C (carbon) (No. 227), substitutional Y, q = +2, S = 3/2, approximately C_3v symmetry | DD-PBE0 on HSE06 geometries (remark: such values missed their lab check; the ground state is unsure; not corrected for spin contamination) | D<sub>SS</sub> 1786 MHz | spin-spin ZFS parameter abs(E<sub>SS</sub>) 0.00 MHz